DFT results

According to r²SCAN on r²SCAN+rVV10 geometries, a Ga atom (bonded to 3 C, and to As of the surface) of intact adsorbed GaEt3 on bare, unpassivated (110) GaAs (coverage 0.74 per nm²) (remark: at best metastable, as a reacted form is lower) has a Ga Bader charge (ground state) of 1.16 e, a net Bader charge of the core-ionized gallium atom, core-hole charge included of 1.32 e and an extra electrons in the adsorbate's Bader volumes with the core hole relative to the ground state (overestimate of charge transfer) of 0.39.
According to r2SCAN, Sn on In's site next to interstitial H in CuAu-I ordered InGaAs2 (space group P-4m2) (In and Ga in alternate (001) planes (the real alloy is mostly random), charge 0) has an avg. Bader charge (2 Ga sites, 4.4 Å from defect center) of 0.68 e, an avg. Bader charge (2 In sites, 4.4 Å from defect center) of 0.70 e and a q_Bader(As) for one atom 5.5 Å from the defect center of -0.70 e.
At the r²SCAN on r²SCAN+rVV10 geometries level, a surface Ga atom (bonded to 3 N, and to Cl of the adsorbate; 0.1 Å below the adsorbate-free surface's top heavy atom) beside intact adsorbed SiMe3Cl on bare, unpassivated (10-10) GaN (coverage 1.01 per nm²) (remark: at best metastable, as a reacted form is lower) shows a Ga Bader charge (ground state) of 1.57 e and a net Bader charge of the core-ionized gallium atom, core-hole charge included of 1.86 e.
According to r2SCAN, Ga_Cu in a-Cu50Zr50 (mean over sites) (remark: a learned potential made the glass) has a Bader charge on the Ga atom of -1.20 e, a Bader atomic volume of Ga of 20.1 Å3, a Ga magmom of 0 μ_B and a shortest interatomic distance from Ga of 2.48 angstrom.
At the r2SCAN level, an added Ga atom in Ni3Si (space group #221) (having taken the site of one Si, which it pushed off) shows a Bader charge on Ga of 0.47 e, a μ(Ga) of 0 μ_B, a relaxation volume of 22.3 Å3, a shortest gallium-nickel distance of 2.37 angstrom and a shortest gallium-silicon distance of 2.50 angstrom.
According to r2SCAN, a defect pair of a H interstitial defect and a Te atom occupying a P lattice site in cubic GaP (charge 0) has a q_Bader(Ga) for one atom 0.7 Å from the defect center of 0.84 e, an avg. Bader charge (3 P sites, 2.4 Å from defect center) of -0.80 e, an avg. Bader charge (3 Ga sites, 3.8 Å from defect center) of 0.83 e, an avg. Bader charge (3 Ga sites, 4.1 Å from defect center) of 0.75 e, an avg. Bader charge (3 P sites, 4.4 Å from defect center) of -0.78 e and a q_Bader(P) for one atom 4.6 Å from the defect center of -0.80 e.
At the r2SCAN level, an extra Ga atom in amorphous Pd80Si20 (relaxed from the largest voids, mean over sites) (remark: a learned potential made the glass) shows an atoms-in-molecules (AIM) charge on Ga at the saddle of the easiest diffusion jump of 0.69 e, a Ga Bader volume in the transition state for the lowest-barrier migration hop of 11.2 Å3, an on-site magnetic moment of gallium at the saddle point of the lowest-activation-energy hop of 0 μ_B and a nearest-neighbor distance of Ga at the saddle point of the lowest-barrier hop of 2.39 angstrom.
At the r²SCAN on r²SCAN+rVV10 geometries level, a surface Ga atom (bonded to 4 O, and to N of the adsorbate; 1.9 Å below the adsorbate-free surface's top heavy atom) beside the adsorbed product of the step O-Sn(NMe2)3* + H2O → O-Sn(NMe2)2(OH)* + HNMe2 (earlier: Sn(NMe2)4 binds at O-H and loses NMe2 as HNMe2) on hydroxylated β-Ga2O3(010), with 5.8 terminal OH and 5.8 bridging OH per nm² (coverage 0.73 per nm²) (remark: the product may have lower forms) shows a Ga Bader charge (ground state) of 1.89 e and a net Bader charge of the core-ionized gallium atom, core-hole charge included of 2.25 e.
According to r²SCAN on r²SCAN+rVV10 geometries, a Ga atom (bonded to Cl, and to Ti of the surface) of intact adsorbed GaCl3 on bare TiN(100) (coverage 0.86 per nm²) (remark: partly dissociated, with a bond stretched by over 18%; at best metastable, as a reacted form is lower) has a Ga Bader charge (ground state) of 0.69 e, a net Bader charge of the core-ionized gallium atom, core-hole charge included of 0.88 e and an extra electrons in the adsorbate's Bader volumes with the core hole relative to the ground state (overestimate of charge transfer) of 0.75.
According to r2SCAN, vacancy-mediated Ga diffusion in W2C (space group #162) (on W's site, paired with a vacancy of W) has a Bader charge on Ga in the most stable configuration of 0.48 e, a magnetic moment of Ga in the lowest-energy state of 0 μ_B, a defect relaxation volume in the ground state of -1.9 Å3, a d_min(Ga-C) in the lowest-energy configuration of 1.99 angstrom and a d_min(Ga-W) in the lowest-energy configuration of 2.54 angstrom.
According to r2SCAN, Ga on Zr's site next to Nb on Zr's site in monoclinic ZrO2 (space group P21/c) (charge 0, atom: Ga with 6 O at 1.92 to 2.21 Å, part of the defect) has a net Bader charge on Ga in the ground state of 1.99 e.
At the r2SCAN level, amorphous Ta75Si25 with one added Ga atom (relaxed from the largest voids, mean over sites) (remark: a learned potential made the glass) shows an atoms-in-molecules (AIM) charge on Ga at the saddle of the easiest diffusion jump of -0.66 e, a Ga Bader volume in the transition state for the lowest-barrier migration hop of 15.9 Å3, an on-site magnetic moment of gallium at the saddle point of the lowest-activation-energy hop of 0 μ_B and a nearest-neighbor distance of Ga at the saddle point of the lowest-barrier hop of 2.42 angstrom.